Computed values

According to r2SCAN, In3 Rh1 Sc4 (space group P4/mmm) has a D_calc of 6.22 g/cm3, a ΔE vs. competing phases of 17 meV per atom, an E_coh per atom of 4.27 eV/atom and a density of states at the Fermi level of 0.55 per eV per atom.

At the r2SCAN+rVV10 level, Ge3 Zr5 (space group P63/mcm) shows an elongation of the Wulff shape of 1, a Wulff shape flatness of 1.102, a percentage area of the main crystallographic form in the equilibrium habit of 36 %, a surface energy weighted by Wulff facet area fractions of 2.07 J m⁻², a formation energy of a 5 nm nanoparticle of -0.580 eV/atom and a particle sphericity from the Wulff construction of 0.96.

At the r2SCAN level, Al1 Ti1 Zr1 (space group P63/mmc) shows a ΔHf of -0.36 eV/atom.

At the HSE06's gap, shifted by Allen-Heine-Cardona theory (r2SCAN) and a learned potential's expansion (of a structure that only it relaxed) level, magnesium hafnate (space group R3c) shows an Eg (300 K, r2SCAN phonons) of 6.14 eV.

According to r2SCAN, Cu16 Fe8 Ge1 Se32 Si7 (space group C2) has a rigidity modulus of 29 GPa and an elastic modulus of 76 GPa.

According to r2SCAN, interstitial Be in Sc2AsS (space group R-3m) has a binding energy (BE) of one additional Be atom of -2.14 eV, a ΔV on adding one Be atom of 6.3 Å^3 and a change in the cell's net magnetic moment due to a single beryllium interstitial of 0.00 μ_B.

At the r2SCAN level, Ir2 Ru1 (space group Immm) shows a cell volume per atom of 14.0 Å3/atom.

At the r2SCAN level, the (0001) surface of CaGa2H2 (space group P-3m1) shows a work function φ of 1.76 eV.